Computed values

Calculations on dicobalt hexacarbonyl tert-butylacetylene adsorbed on a-Si$_3$N$_4$ with 4.3 NH$_2$/nm² and 4.3 NH/nm² (1.16 nm² supercell, gas pressure 10 Pa) with transition-state theory on optB88-vdW//r²SCAN+rVV10 (remark: not checked against measurements; a lower, reacted state exists; one patch of a glass that a learned potential made; the slab has a lower form) yield a log10 of the equilibrium fractional coverage by the intact molecule, ignoring reactions (250 °C) of -4.7. Calculations on the reaction C4H10O3P* + H2 → BuPO3H2 + H* at a full inhibitor layer of butylphosphonic acid (bound by BuPO3H2 → PC4H10O3* + ½ H2; 5.9 per nm²) on pristine Mo(110) (1.54 nm² supercell, gas pressure 10 Pa) with transition-state theory on optB88-vdW//r²SCAN+rVV10 (remark: r2SCAN+rVV10 missed its lab check on layers' densities and losses; a higher saddle may lie on the way; a lower path may exist; other bonds change too) yield a log10 of the reaction probability per collision (250 °C) of -14.5.